Calculated properties

When the band of the Si-H stretch of SiH2 bonded to C and Ge (2 modes per cell) at the reacting site after the step SiH3CH3(g) → SiH2CH3* + H* (at the two atoms of one dimer (bare Si and bare Ge)) on silicon (001) (clean, 2x1 reconstruction) (2.4 nm² cell) is calculated with rev-vdW-DF2 (remark: not checked against measurements; the product may have lower forms), the per-cell infrared absorption intensity for light polarized normal to the surface is 25 km/mol.

We ran rev-vdW-DF2 on the band of the symmetric C-H stretch of CH2 bonded to two C (one mode per cell) at the reacting site after the step O-H* + Ru(EtCp)(dmpd) → O-Ru(EtCp)* + Hdmpd (dmpd = 2,4-dimethylpentadienyl) on α-cristobalite SiO2(101) with 4.9 single silanols per nm² (1.6 nm² cell) (remark: not checked against measurements; the product may have lower forms) and found that its per-cell infrared absorption intensity for light polarized normal to the surface is 21 km/mol.